Computed values

According to r2SCAN, the (100) facet of MgZnO2 (space group P4/nmm, tetragonal) (4.5 Å film) has an E_vac − E_CBM of 3.94 eV.
At the WC level, the (100) surface of Cs2RhF4Cl2 (space group I4/mmm) (3.5 Å film) shows an E_vac − E_CBM of 5.44 eV.
At the PBEsol level, the (001) facet of ThPo2Br2 (space group C2/m, monoclinic) (6.7 Å film) shows an E_vac − E_CBM of 4.25 eV.
At the r2SCAN+D3(BJ)-ATM level, the (11-20) facet of Ca3SeC3 (space group P-6m2, hexagonal) (6.1 Å film) shows an E_vac − E_CBM of 2.68 eV.
At the r2SCAN level, the (010) facet of Ga2AlNAs2 (space group Cm, monoclinic) (7.5 Å film) shows an E_vac − E_CBM of 3.71 eV.
At the r2SCAN+rVV10 level, a sheet of CoTeI (space group P2_1/m, monoclinic) (1 layer) shows an E_vac − E_CBM of 4.24 eV.
According to r2SCAN+D3(BJ), a sheet of Hf3S2Se3Te (space group Cm, monoclinic) (2 layers) has an E_vac − E_CBM of 4.88 eV.
At the LDA level, the (0001) facet of hexagonal LaBr3 (6.7 Å film) shows an E_vac − E_CBM of 3.65 eV.